## AlH2Cl* → AlHCl* + H* on Cu(111)
harmonic transition-state theory on optB88-vdW//rev-vdW-DF2 results
remark: the same calculation in rev-vdW-DF2 missed its lab check on barriers
200 °C forward rate constant, log10(k/s⁻¹): 12.6
300 °C forward rate constant, log10(k/s⁻¹): 12.6
400 °C forward rate constant, log10(k/s⁻¹): 12.7
log10 of the backward rate constant in site⁻¹ s⁻¹ at 300 °C and unit coverages: 11.7
reactive sticking coefficient at 300 °C (log10): 0.0